First-principles data

wurtzite AlN with Sc on 33.3% of the cation sites, (0001) film at 0% biaxial strain, one quasi-random Al32Sc16N48 cell | r2SCAN (remark: the same calculation in r2SCAN+rVV10 missed its lab check) | high-frequency dielectric constant perpendicular to the c axis 4.95 | electronic dielectric constant along [0001] 5.19
w-GaN:Er with Er at 33.3% of cation sites, stress-free, Ga$_{32}$Er$_{16}$N$_{48}$ SQS supercell, one configuration | r²SCAN+rVV10 (remark: this method missed its lab check) | high-frequency dielectric constant perpendicular to the c axis 5.95 | electronic dielectric constant along [0001] 6.04